At the HSE06 hybrid DFT level, the (11-20) surface of IrPt2Sn4 (R-3m) (10.6 Å film) (remark: doubtful: it includes the strain energy of another functional's geometry) shows a surface formation energy of 1.1 J/m^2.

At the r2SCAN meta-GGA level, Al₃Co₈B (No. 89) shows a net spin moment of 1.0 μ_B/atom.